First-principles data

We ran r²SCAN+rVV10 on hexagonal As2S3 (diarsenic trisulfide) (space group P6_3cm, hexagonal) and found that its density is 3.19 g/cc, its decomposition energy ΔEd (compound minus competing phases) is 26 meV/atom and its E_coh is 3.22 eV per atom. As measured, As2S3 (orpiment, P21/c) has a density of 3.49 g/cm³ (from X-ray cell). As measured, As2S3 (phase not stated) has a cohesive energy of 3.32 eV per atom (heats of formation).
We ran r²SCAN on hexagonal Ti3Fe3Ge2Si (space group P-62m, hexagonal) and found that its density is 6.53 g/cc, its decomposition energy ΔEd (compound minus competing phases) is -9 meV/atom, its E_coh is 5.06 eV per atom and its density of states at the Fermi level is 0.45 per eV per atom.
When hexagonal ScZrRu2Ge2 (scandium zirconium ruthenium germanide) (space group P-62m, hexagonal) is calculated with GGA-PBE, the density is 8.07 g/cc, the E_coh is 6.00 eV per atom and the density of states at the Fermi level is 0.44 per eV per atom.
When orthorhombic Sc3Cu4Si4 (scandium copper silicide) (space group Immm, orthorhombic) is calculated with GGA-PBEsol, the density is 5.18 g/cc and the density of states at the Fermi level is 0.21 per eV per atom.
We ran r²SCAN on tetragonal intermetallic ScZr2OsCu2 (space group P4/mmm, tetragonal) and found that its density is 8.72 g/cc, its decomposition energy ΔEd (compound minus competing phases) is 29 meV/atom, its E_coh is 5.54 eV per atom and its density of states at the Fermi level is 0.73 per eV per atom.
When USeS (space group Immm) is calculated with r²SCAN, the density is 8.13 g/cc, the E_coh is 5.32 eV per atom and the density of states at the Fermi level is 0.525 per eV per atom.
When triclinic BaYFe4O8 (barium yttrium iron oxide) (space group P1, triclinic) is calculated with r²SCAN+U, the density is 4.91 g/cc and the decomposition energy ΔEd (compound minus competing phases) is 36 meV/atom.
We ran r²SCAN+D4 on orthorhombic CuF2 (cupric fluoride) (space group Pbca, orthorhombic) and found that its density is 5.20 g/cc and its decomposition energy ΔEd (compound minus competing phases) is 10 meV/atom. Experimentally, CuF2 (P21/c) has a density of 4.85 g/cm³.